## PtNiGeSi (Pm)
PBEsol results
electronic DOS in a window of about ±0.2 eV centered on the Fermi energy: 0.270 states/eV per atom

## BiAlO3 (R3m, no. 160)
PBE results
mean atomic volume: 11.5 Å^3/atom

## zinc-blende GaP (F-43m, no. 216)
PBE results
a-axis lattice constant: 5.504 Å
calculated density: 4.012 g/cm^3
average nearest-neighbor distance: 2.383 Å
minimum distance from Ga to any other atom: 2.383 Å
observed: a = 5.45 Å (300 K), density 4.138 g/cm³ (cubic, 300 K)

## 3R-MoTe2
optB88-vdW results
lowest optical phonon frequency at Γ (imaginary shown as negative): 112.6 cm⁻¹

## IrNi2Si6 (P-3m1)
SCAN results
electronic DOS in a window of about ±0.2 eV centered on the Fermi energy: 0.234 states/eV per atom

## Li2MnV3O8 (R3m), at 2 GPa, started as R3
PBE results
calculated density: 4.111 g/cm^3
average nearest-neighbor distance: 1.937 Å
minimum distance from V to any other atom: 1.889 Å

## GeO2 (C2/c), +0.5% biaxial strain in the (001) plane
PBEsol results
conduction-band effective mass: 0.47 m₀

## ZrSn3S8 (R-3m, no. 166), -1.5% biaxial strain in the (0001) plane
PBEsol results
mean atomic volume: 22.5 Å^3/atom